Compound, Case, Theory, Remark, Result
beta-silicon nitride, "chromium substituting for silicon, charge-neutral, N↑ − N↓ = 2", DFT (PBEsol), -, d(Cr–N) to the closest N atom 1.79 Å; k_stretch(Cr–N) for the nearest N 18.5 eV/Å²; Cr–N distance (2nd to 4th nearest N atoms) 1.84 Å; Cr–N stretching force constant for the 2nd to 4th nearest N atoms 14.3 eV/Å²
c-boron nitride, "chromium substituting for boron, defect charge +1, spin magnetic moment 2 μ_B", DFT (PBEsol), "from a small supercell, whose images affect the defect strongly", chromium–nitrogen distance for the 4 closest nitrogen neighbors 1.76 Å; stretching force constant between chromium and each of its 4 nearest nitrogen atoms 24.3 eV/Å²